First-principles data

crystal; symmetry; system; functional; remark; result
monoclinic ZrO2; P21/c; Se on the O site, charge +1, spin 1/2, on the O site with 3 Zr at a mean 2.09 Å, about C1 symmetry, nucleus: O with 4 Zr at 2.18 to 2.28 Å, 2.85 Å from the atom with the most spin; DD-PBE0 on HSE06 geometries; this charge is never the stable one; "isotropic hyperfine parameter a for ¹⁷O -23.9 MHz; anisotropic ¹⁷O hyperfine coupling constant b (A∥ = a + 2b) -8.86 MHz; quadrupolar coupling constant χ of oxygen-17 -0.65 MHz; spin density integrated over the atom's Voronoi cell 0.062 electrons"
baddeleyite-type HfO2; -; defect pair of Sn on the Hf site and Y on the Hf site, charge 0, spin 1/2, about C1 symmetry, nucleus: O with 3 Hf at 2.16 to 2.20 Å and 1 O at 2.23 Å, with the most spin; r²SCAN on HSE06 geometries; in a test radical the isotropic part was over 25% off the all-electron value; "isotropic hyperfine parameter a for ¹⁷O -84.4 MHz; anisotropic ¹⁷O hyperfine coupling constant b (A∥ = a + 2b) -87.6 MHz"
corundum (Al2O3); -; defect pair of Ge on the Al site and Hf on the Al site, charge -1, spin 1/2, about C3 symmetry, nucleus: O with 4 Al at 1.81 to 2.02 Å, 4.2 Å from the atom with the most spin, mean of 3 alike; HSE; -; "isotropic hyperfine parameter a for ¹⁷O -3.45 MHz; anisotropic ¹⁷O hyperfine coupling constant b (A∥ = a + 2b) -0.43 MHz; spin density integrated over the atom's Voronoi cell 0.002 electrons; integrated p spin density inside the atomic PAW sphere 0.001 electrons"
HfSiO4; I41/amd; Ni on the Hf site, charge 0, spin 1, about C1 symmetry, nucleus: O with 1 Si at 1.63 Å, 1 Hf at 2.06 Å and 1 Ni at 2.14 Å, 2.14 Å from the atom with the most spin; PBEsol on HSE06 geometries; -; "isotropic hyperfine parameter a for ¹⁷O -18.3 MHz; anisotropic ¹⁷O hyperfine coupling constant b (A∥ = a + 2b) -5.36 MHz; spin density integrated over the atom's Voronoi cell 0.056 electrons"
β-Ga2O3; -; defect pair of Fe on the Ga site and Ge on the Ga site, charge 0, spin 2, on the Ga site with 4 O at a mean 1.84 Å and the Ga site with 6 O at a mean 2.00 Å, about C1 symmetry, nucleus: O with 3 Ga at 1.85 to 2.06 Å and 1 Fe at 2.09 Å, 2.09 Å from the atom with the most spin, mean of 2 alike; DD-PBE0 on HSE06 geometries; -; "isotropic hyperfine parameter a for ¹⁷O -9.38 MHz; anisotropic ¹⁷O hyperfine coupling constant b (A∥ = a + 2b) -1.78 MHz; spin density integrated over the atom's Voronoi cell 0.040 electrons"
ordered Hf0.5Zr0.5O2; Pc; defect pair of La on the Zr site and Sr on the Hf site, polar orthorhombic phase, Hf and Zr in alternate (001) planes, charge 0, spin 1/2, about C1 symmetry, nucleus: O with 1 Zr at 2.03 Å, 1 Hf at 2.07 Å, 1 O at 2.26 Å and 1 La at 2.59 Å, 2.26 Å from the atom with the most spin; r²SCAN on HSE06 geometries; "the defect's images may have set the spin's place; in a test radical the isotropic part was over 25% off the all-electron value"; "isotropic hyperfine parameter a for ¹⁷O -66.6 MHz; anisotropic ¹⁷O hyperfine coupling constant b (A∥ = a + 2b) -66.4 MHz"
quartz (SiO2); P3221; defect pair of Ga on the Si site and Ge on the Si site, charge +1, spin 1, about C1 symmetry, nucleus: O with 2 Si at 1.59 to 1.64 Å, 4.88 Å from the atom with the most spin; r²SCAN on HSE06 geometries; in a test radical the isotropic part was over 25% off the all-electron value; "isotropic hyperfine parameter a for ¹⁷O -3.54 MHz; anisotropic ¹⁷O hyperfine coupling constant b (A∥ = a + 2b) -7.08 MHz"
wurtzite ZnO; P63mc; defect pair of Li on the Zn site and N on the O site, charge -1, spin 1/2, about C3v symmetry, nucleus: O with 4 Zn at 1.95 to 1.99 Å, 3.28 Å from the atom with the most spin, mean of 6 alike; PBEsol on HSE06 geometries; -; "isotropic hyperfine parameter a for ¹⁷O 2.31 MHz; anisotropic ¹⁷O hyperfine coupling constant b (A∥ = a + 2b) -0.17 MHz; quadrupolar coupling constant χ of oxygen-17 0.47 MHz; spin density integrated over the atom's Voronoi cell -0.002 electrons"
MgO; Fm-3m; Na on Mg's site next to Ti on Mg's site, charge -1, spin 1, about C2v symmetry, nucleus: O with 5 Mg at 2.03 to 2.10 Å and 1 Ti at 2.20 Å, 2.2 Å from the atom with the most spin, mean of 2 alike; DD-PBE0 on HSE06 geometries; -; "isotropic hyperfine parameter a for ¹⁷O 1.00 MHz; anisotropic ¹⁷O hyperfine coupling constant b (A∥ = a + 2b) 1.64 MHz; quadrupolar coupling constant χ of oxygen-17 -0.20 MHz; spin density integrated over the atom's Voronoi cell 0.055 electrons"
cubic Y2O3; -; defect pair of N on the O site and N on the O site, charge -1, spin 1/2, about C2 symmetry, nucleus: O with 4 Y at 2.25 to 2.37 Å, 2.97 Å from the atom with the most spin, mean of 2 alike; r²SCAN on HSE06 geometries; "this charge is never the stable one; in a test radical the isotropic part was over 25% off the all-electron value"; "isotropic hyperfine parameter a for ¹⁷O -1.66 MHz; anisotropic ¹⁷O hyperfine coupling constant b (A∥ = a + 2b) -1.49 MHz"
h-BN; P63/mmc; O on N's site next to interstitial H, at the measured lattice, charge +1, spin 1/2, about Cs symmetry, nucleus: O with 3 B at 1.47 to 1.55 Å, part of the defect, 2.21 Å from the atom with the most spin; DD-PBE0 on HSE06 geometries; -; "isotropic hyperfine parameter a for ¹⁷O -30.6 MHz; anisotropic ¹⁷O hyperfine coupling constant b (A∥ = a + 2b) -6.93 MHz; quadrupolar coupling constant χ of oxygen-17 5.60 MHz; spin density integrated over the atom's Voronoi cell 0.038 electrons"